{"formula": "CaSn(PO4)2", "sg": "C2/m", "case": "(001) surface", "xc": "r2SCAN", "specific surface energy [J m⁻²]": 0.9}
{"formula": "N3H12Zn5In2F15", "sg": "C2, #5", "xc": "HSE06", "calculated band gap [eV]": 4.3}
{"formula": "Be3BPON4", "sg": "P21, #4", "xc": "r2SCAN+rVV10", "G [GPa]": 216, "Young's modulus (Y) [GPa]": 507}
{"formula": "ScLa3O6", "sg": "R-3, #148", "xc": "G0W0@r2SCAN", "calculated electronic energy gap Eg in the G0W0 approximation [eV]": 6.51}
{"formula": "Sn16Cd7PtMg8P32", "sg": "P-4, #81", "case": "(110) facet", "xc": "r2SCAN", "specific surface energy [J m⁻²]": 0.7}
{"formula": "Ga3ZnAs3Te", "sg": "R3m, #160", "xc": "r2SCAN+rVV10", "E_compound − E_competing phases [meV per atom]": 58}
{"formula": "1T-TiSeS", "sg": "P3m1, #156", "xc": "r2SCAN+rVV10", "D_calc [g cm⁻³]": 4.25, "E_compound − E_competing phases [meV per atom]": -3, "cohesive energy (E_coh) [eV per atom]": 4.98, "density of states at the Fermi level [per eV per atom]": 0.11}
{"formula": "Li2WO4·H2O", "sg": "P21", "xc": "HSE06", "calculated smallest direct band-gap energy Eg,dir [eV]": 6.87, "calculated electronic band gap Eg with SOC included [eV]": 6.83}